Simulation summary

* Mg2FeH6 (magnesium iron hydride) (#225), [110]–[001] shear strain: +4.5%: r²SCAN lowest optical phonon at the zone centre (negative if imaginary) 137.3 cm⁻¹